Calculated properties

Formula; Symmetry; Case; Functional; Remark; Result
Zn2HgAsI3; Pm; +0.8% biaxial strain in the (010) plane; r2SCAN meta-GGA; -; "strain energy Es 0.487 meV/atom; mean biaxial stress (tension positive) 0.275 GPa"
Zn2Hg4Se5Te; P3m1; +3% biaxial strain in the (10-10) plane; PET-MAD-S 1.6 (machine-learned potential); -; "strain energy Es 11.77 meV/atom; mean biaxial stress (tension positive) 2.205 GPa"
wurtzite CdS; P63mc; -0.5% uniaxial strain along [1-100]; Stillinger-Weber (force field); -; "strain energy Es 0.204 meV/atom; uniaxial stress (tension positive) -0.531 GPa"
rhombohedral Cu3VS3Se; R3m; -0.75% strain applied along the [11-20] axis; DFT (PBEsol); -; "strain energy Es 0.208 meV/atom; uniaxial stress (tension positive) -0.459 GPa"
monoclinic Li2PbGeS3Se; Cm; ε_biax = +2% in the (010) plane; PET-MAD-S 1.6 (machine-learned potential); -; "strain energy Es 3.310 meV/atom; mean biaxial stress (tension positive) 1.174 GPa"
rhombohedral ordered Sn0.125Si0.875; R3; ε_biax = +3% in the (0001) plane; GFN1-xTB (tight binding); -; "strain energy Es 16.15 meV/atom; mean biaxial stress (tension positive) 4.066 GPa"
rhombohedral K2TlAsCl6; R3; ε_biax = -0.8% in the (11-20) plane; DFT (PBEsol); -; "strain energy Es 0.263 meV/atom; mean biaxial stress (tension positive) -0.175 GPa"
tetrataenite (NiFe); -; +3% strain applied along the [100] axis; DFT (PBEsol); doubtful; strain energy Es 8.552 meV/atom
famatinite (Cu3SbS4); -; +1% strain applied along the [100] axis; SevenNet-l3i5 (machine-learned potential); -; "strain energy Es 0.183 meV/atom; uniaxial stress (tension positive) 0.306 GPa"
cubic BNbO4; F-43m; ε_biax = +1% in the (001) plane; r²SCAN+D3(BJ); -; "strain energy Es 1.351 meV/atom; mean biaxial stress (tension positive) 1.190 GPa"
monoclinic CsK2TlCl4; P2/m; ε_biax = +2.4% in the (001) plane; OFR2; -; "strain energy Es 2.020 meV/atom; mean biaxial stress (tension positive) 0.459 GPa"
tetragonal Ga4BAs5; I-4m2; -2% strain applied along the [100] axis; CHGNet 0.3.0 (machine-learned potential); -; "strain energy Es 1.349 meV/atom; uniaxial stress (tension positive) -0.983 GPa"
triclinic CsSnGaF6; P1; -1.2% strain applied along the [001] axis; CAM-B3LYP; -; "strain energy Es 0.127 meV/atom; uniaxial stress (tension positive) -0.171 GPa"
zinc-blende InN; -; +1% strain applied along the [110] axis; DFT-LDA; -; "strain energy Es 0.635 meV/atom; uniaxial stress (tension positive) 1.473 GPa"
hexagonal ZnTe; P63mc; applied [0001]–[1-100] shear of +3.38%; PBEsol+D3; -; "strain energy Es 1.785 meV/atom; tangential stress 0.619 GPa"
tetragonal ordered Ba0.8Sr0.2O; I4/m; applied [110]–[001] shear of +1.12%; r2SCAN meta-GGA; -; "strain energy Es 0.296 meV/atom; tangential stress 0.414 GPa"
tetragonal LaPtAs; I41md; +3% biaxial strain parallel to (110), zero out-of-plane strain; SevenNet-0 (machine-learned potential); -; "strain energy Es 28.19 meV/atom; mean biaxial stress (tension positive) 6.041 GPa"
MgGeO3 ilmenite; -; -3% strain applied along the [0001] axis; r²SCAN+D3(BJ); -; "strain energy Es 7.980 meV/atom; uniaxial stress (tension positive) -8.877 GPa"
cubic ScNiAs; F-43m; -1.5% biaxial strain parallel to (001), zero out-of-plane strain; DFT (PBEsol); -; "strain energy Es 7.457 meV/atom; mean biaxial stress (tension positive) -4.960 GPa"
t-HfO2; -; +3% strain applied along the [001] axis; DFT (PBEsol); -; "strain energy Es 8.406 meV/atom; uniaxial stress (tension positive) 8.266 GPa"
GeSiO4; Cmmm; +0.8% biaxial strain in the (010) plane; WC; -; "strain energy Es 2.494 meV/atom; mean biaxial stress (tension positive) 6.066 GPa"
tetragonal Pb3SnSeTe3; P4/mmm; ε_biax = +2% in the (001) plane; GFN1-xTB (tight binding); -; "strain energy Es 20.89 meV/atom; mean biaxial stress (tension positive) 5.697 GPa"
rhombohedral ordered CdS0.4Se0.6; R3m; +1% biaxial strain parallel to (0001), zero out-of-plane strain; Stillinger-Weber (force field); -; "strain energy Es 2.277 meV/atom; mean biaxial stress (tension positive) 1.349 GPa"
cubic ordered Mg0.25Zn0.75O; P-43m; under uniaxial strain of -4.5% in the [001] direction, other dimensions fixed; WC; -; "strain energy Es 12.27 meV/atom; uniaxial stress (tension positive) -7.492 GPa"
tetragonal Li2O; P42/mnm; ε_biax = +1% in the (001) plane; DFT (PBEsol); -; "strain energy Es 0.459 meV/atom; mean biaxial stress (tension positive) 1.307 GPa"
trigonal InAl2N3; P-3m1; -0.8% strain applied along the [11-20] axis; optB88-vdW; -; "strain energy Es 0.767 meV/atom; uniaxial stress (tension positive) -2.992 GPa"
rhombohedral HfSeH2; R-3m; -3% biaxial strain parallel to (0001), zero out-of-plane strain; r²SCAN+D3(BJ); -; "strain energy Es 20.05 meV/atom; mean biaxial stress (tension positive) -9.045 GPa"
tetragonal ordered W0.5Mo0.5Pt2; P4/mmm; +2.4% strain applied along the [001] axis; r2SCAN meta-GGA; doubtful; strain energy Es 8.096 meV/atom
tetragonal ordered In0.5Ga0.5BN2; I-42m; ε_biax = +1.6% in the (110) plane; vdW-DF2; -; "strain energy Es 6.748 meV/atom; mean biaxial stress (tension positive) 6.863 GPa"
rhombohedral ordered Cd0.5Zn0.5Se0.5Te0.5; R3m; ε_biax = +0.8% in the (10-10) plane; DFT-LDA; -; "strain energy Es 0.882 meV/atom; mean biaxial stress (tension positive) 0.642 GPa"
orthorhombic ordered In0.5Al0.5P0.5As0.5; Pmm2; +1.5% strain applied along the [001] axis; r2SCAN meta-GGA; -; "strain energy Es 1.166 meV/atom; uniaxial stress (tension positive) 1.048 GPa"
CdCN2; R-3m; -1.5% uniaxial strain along [11-20]; BLYP; -; "strain energy Es 0.733 meV/atom; uniaxial stress (tension positive) -1.092 GPa"